[HSE06 on r2SCAN geometries] low-density amorphous InGaZnO₄ (5.53 g/cm³), Zn atom (bonded to 4 O at 1.95 to 1.99 Å), defect-free, quenched sample 8 (remark: such values missed their lab check; a learned potential made the glass): ⁶⁷Zn quadrupole coupling C_Q (eQV_zz/h) = -14.8 MHz